Ca2SnBi2 (P63/mmc)
functional: r2SCAN+rVV10
Ca 3d PDOS at E$_{F}$ (states/eV/Ca atom): 0.11
Sn 5s PDOS at E$_{F}$ (states/eV/Sn atom): 0.035
Sn 5p PDOS at E$_{F}$ (states/eV/Sn atom): 0.29
Bi 6s PDOS at E$_{F}$ (states/eV/Bi atom): 0.018
Bi 6p PDOS at E$_{F}$ (states/eV/Bi atom): 0.15

CoFeScTi (F-43m, no. 216)
functional: r2SCAN meta-GGA
Sc 3d PDOS at E$_{F}$ (states/eV/Sc atom): 0.14
Ti 3d PDOS at E$_{F}$ (states/eV/Ti atom): 0.24
Fe 3d PDOS at E$_{F}$ (states/eV/Fe atom): 0.28
Co 3d PDOS at E$_{F}$ (states/eV/Co atom): 0.11

Sr2Rh3Sb (P63/mmc)
functional: r2SCAN meta-GGA
Sr 4d PDOS at E$_{F}$ (states/eV/Sr atom): 0.27
Rh 4d PDOS at E$_{F}$ (states/eV/Rh atom): 0.65
Sb 5s PDOS at E$_{F}$ (states/eV/Sb atom): 0.035
Sb 5p PDOS at E$_{F}$ (states/eV/Sb atom): 0.57

Ca$_{2}$Ga$_{2}$Zn$_{3}$ (C2/m, no. 12)
functional: r2SCAN meta-GGA
Ca 3d PDOS at E$_{F}$ (states/eV/Ca atom): 0.52
Zn 3d PDOS at E$_{F}$ (states/eV/Zn atom): 0.011
Ga 4s PDOS at E$_{F}$ (states/eV/Ga atom): 0.047
Ga 4p PDOS at E$_{F}$ (states/eV/Ga atom): 0.49

La$_{2}$NiSe (Cmcm, no. 63)
functional: r2SCAN+rVV10
La 5d PDOS at E$_{F}$ (states/eV/La atom): 0.79
La 4f PDOS at E$_{F}$ (states/eV/La atom): 0.089
Ni 3d PDOS at E$_{F}$ (states/eV/Ni atom): 0.29
Se 4p PDOS at E$_{F}$ (states/eV/Se atom): 0.045

CaGeSi (C2/m)
functional: r2SCAN meta-GGA
Ca 3d PDOS at E$_{F}$ (states/eV/Ca atom): 0.27
Ge 4s PDOS at E$_{F}$ (states/eV/Ge atom): 0.023
Ge 4p PDOS at E$_{F}$ (states/eV/Ge atom): 0.081
Si 3p PDOS at E$_{F}$ (states/eV/Si atom): 0.065

Ga$_{2}$Ni$_{2}$Zn (P4/mbm, no. 127)
functional: r2SCAN meta-GGA
Ni 3d PDOS at E$_{F}$ (states/eV/Ni atom): 0.25
Zn 3d PDOS at E$_{F}$ (states/eV/Zn atom): 0.005
Ga 4s PDOS at E$_{F}$ (states/eV/Ga atom): 0.029
Ga 4p PDOS at E$_{F}$ (states/eV/Ga atom): 0.17

Ti2IrCu (P4/mmm)
functional: r2SCAN meta-GGA
Ti 3d PDOS at E$_{F}$ (states/eV/Ti atom): 1.16
Ir 5d PDOS at E$_{F}$ (states/eV/Ir atom): 0.18
Cu 3d PDOS at E$_{F}$ (states/eV/Cu atom): 0.27

CaMgAuAl (C2/m)
functional: r2SCAN meta-GGA
Ca 3d PDOS at E$_{F}$ (states/eV/Ca atom): 0.42
Au 5d PDOS at E$_{F}$ (states/eV/Au atom): 0.056
Al 3p PDOS at E$_{F}$ (states/eV/Al atom): 0.47

GaGe$_{5}$Mn$_{6}$Zr (P-6m2, no. 187)
functional: r2SCAN meta-GGA
Zr 4d PDOS at E$_{F}$ (states/eV/Zr atom): 0.42
Mn 3d PDOS at E$_{F}$ (states/eV/Mn atom): 0.32
Ga 4s PDOS at E$_{F}$ (states/eV/Ga atom): 0.010
Ga 4p PDOS at E$_{F}$ (states/eV/Ga atom): 0.098
Ge 4s PDOS at E$_{F}$ (states/eV/Ge atom): 0.005
Ge 4p PDOS at E$_{F}$ (states/eV/Ge atom): 0.085

Au$_{5}$Bi$_{2}$Sb$_{2}$ (C2/m, no. 12)
functional: r2SCAN+rVV10
Au 5d PDOS at E$_{F}$ (states/eV/Au atom): 0.097
Bi 6s PDOS at E$_{F}$ (states/eV/Bi atom): 0.021
Bi 6p PDOS at E$_{F}$ (states/eV/Bi atom): 0.59
Sb 5s PDOS at E$_{F}$ (states/eV/Sb atom): 0.064
Sb 5p PDOS at E$_{F}$ (states/eV/Sb atom): 0.41

Cs$_{2}$CuMnSe$_{4}$ (Fddd, no. 70)
functional: r2SCAN+rVV10
Cu 3d PDOS at E$_{F}$ (states/eV/Cu atom): 0.058
Mn 3d PDOS at E$_{F}$ (states/eV/Mn atom): 0.14
Se 4p PDOS at E$_{F}$ (states/eV/Se atom): 0.091